1. Hf4TaN4 (I4/m, #87), partner: Ag(001): r2SCAN meta-GGA work of adhesion to Ag(001) by r2SCAN 1.47 J/m²